First-principles data

[PET-OMat-S (machine-learned potential)] monoclinic Al₆MoTi (C2/m) (remark: without LO-TO splitting): highest optical phonon frequency at Γ = 365 cm-1
[GFN1-xTB (tight binding)] WMoS3Se, sheet, +1% uniaxial strain in its plane, at right angles to a shortest lattice vector (remark: without LO-TO splitting): highest optical phonon frequency at Γ = 417 cm-1
[PET-OMat-S (machine-learned potential)] monoclinic Al₂Mg₃P₄ (C2/c) (remark: without LO-TO splitting): highest optical phonon frequency at Γ = 426 cm-1
[MACE-MPA-0 (machine-learned potential)] rhombohedral La₂MgO₆Zr (R3̄) (remark: without LO-TO splitting): highest optical phonon frequency at Γ = 669 cm-1
[DFT-HSE06] hexagonal close-packed Lu, +1.5% uniaxial strain along [11-20], other dimensions held (remark: without LO-TO splitting): highest optical phonon frequency at Γ = 123 cm-1
[DFT-PBEsol] cubic Ba₂CdO₆Se (Fm3̄m) (remark: without LO-TO splitting): highest optical phonon frequency at Γ = 675 cm-1
[SevenNet-0 (machine-learned potential)] IrNi5 (Cmmm) (remark: without LO-TO splitting): highest optical phonon frequency at Γ = 268 cm-1
[HISS] tetragonal AuBaP (I4̄m2) (remark: without LO-TO splitting): highest optical phonon frequency at Γ = 341 cm-1
[MACE-MPA-0 (machine-learned potential)] orthorhombic Ag₃Ga₂Ni₃ (Pmmm) (remark: without LO-TO splitting): highest optical phonon frequency at Γ = 211 cm-1
[DFT-PBEsol] hexagonal CsF₂I (P6₃/mmc) (remark: without LO-TO splitting): highest optical phonon frequency at Γ = 463 cm-1
[PET-OMat-S+D3(BJ) (machine-learned potential)] trigonal Hg₅STe₅Zn (P3m1) (remark: without LO-TO splitting): highest optical phonon frequency at Γ = 244 cm-1
[MACE-MPA-0 (machine-learned potential)] hexagonal GaInS₃ (P6₃/mmc) (remark: without LO-TO splitting): highest optical phonon frequency at Γ = 331 cm-1
[GFN1-xTB (tight binding)] tetragonal Cu₈Ga (I4/mmm) (remark: without LO-TO splitting): highest optical phonon frequency at Γ = 147 cm-1
[SevenNet-l3i5 (machine-learned potential)] rhombohedral F₃NO₄Sn₃ (R3) (remark: without LO-TO splitting): highest optical phonon frequency at Γ = 1269 cm-1
[DFT-r2SCAN] Ga2TeS (P4/mmm) (remark: without LO-TO splitting): highest optical phonon frequency at Γ = 193 cm-1
[HSEsol] hexagonal C₂MoTa (P6̄m2) (remark: without LO-TO splitting): highest optical phonon frequency at Γ = 759 cm-1
[PET-OMAD-S (machine-learned potential)] trigonal ILiNiO₆ (P312) (remark: without LO-TO splitting): highest optical phonon frequency at Γ = 663 cm-1
[MACE-MPA-0 (machine-learned potential)] orthorhombic Al₇CoCu₄ (Cmm2) (remark: without LO-TO splitting): highest optical phonon frequency at Γ = 354 cm-1
[PET-OMat-S (machine-learned potential)] cubic CdIn₄La₄Li₃Mg₄ (P4̄3m) (remark: without LO-TO splitting): highest optical phonon frequency at Γ = 261 cm-1
[DFT-HSE06] cubic CuMnPdPt (F4̄3m) (remark: not the ground state; without LO-TO splitting): highest optical phonon frequency at Γ = 220 cm-1
[PET-OMat-S (machine-learned potential)] tetragonal Cr₂Ga₂Y (I4/mmm) (remark: without LO-TO splitting): highest optical phonon frequency at Γ = 280 cm-1
[PET-OMat-S (machine-learned potential)] cubic Pd₁₂W (Im3̄) (remark: without LO-TO splitting): highest optical phonon frequency at Γ = 217 cm-1
[PET-OMat-S (machine-learned potential)] trigonal Fe₅Si (P3̄m1) (remark: without LO-TO splitting): highest optical phonon frequency at Γ = 337 cm-1
[EAM (force field)] tetragonal AuFe₂Zr₃ (P4/mmm) (remark: without LO-TO splitting): highest optical phonon frequency at Γ = 236 cm-1